ordered Cs0.5Rb0.25K0.25F (P2/m) by r2SCAN => m_h* (∥ b) 2.9 m₀, m*_h (∥ [101]) 3.3 m₀, m*_h (∥ [10−1]) 8.8 m₀
PbGe2I6 (R-3m) by r2SCAN+rVV10 => hole effective mass in the ab plane 2.1 m₀, hole mass parallel to the c-axis 2.0 m₀
MgCm2VO6 (C2/m) by r2SCAN+U => m_h* (∥ b) 2.2 m₀, hole band mass in a direction inclined at 2° to [001] 4.2 m₀
TaInCa2O6 (C2/m) by r2SCAN => effective mass of holes at 9° to the ab-plane normal 1.8 m₀, m_h* (∥ b) 2.1 m₀, effective mass of holes at 9° to the a-axis 12 m₀